Calculated properties

Crystal & Symmetry & Case & Functional & Remark & Density of states within about 0.2 eV of the Fermi level [states/eV per atom] \\
\hline
Ta5WMo6 & Immm & (001) surface, 6.8 Å film & DFT-PBEsol & - & 1.109 \\
Ir$_5$Pt & P4/mmm & (110) surface plane, 7.7 Å thick film & MS-PBEl & doubtful & 1.405 \\